Simulation summary

* monoclinic HfO2, Ti_Hf defect, spin-1/2 center with charge +1 and roughly C1 symmetry: r2SCAN on HSE06 geometries total net spin on hafnium atoms -0.04 electrons, total net spin on oxygen atoms 1.07 electrons, total net spin on titanium atoms -0.03 electrons